Calculated properties

According to r²SCAN, Ti2NbIr (space group P42/mmc) has a phonon contribution to the basal-plane electrical resistivity at 300 K of 70.89 μΩ-cm, a phonon-limited resistivity along the c axis at 300 K of 91.18 μΩ-cm, an electron-phonon coupling strength λ of 0.947 and a mean free path of electrons at 300 K of 1.706 nm.